## K2CdSiTe4 (I-42m)
r2SCAN+rVV10 results
density: 4.66 g/cm³
energy above competing phases: -30 meV/atom
cohesive energy: 3.00 eV/atom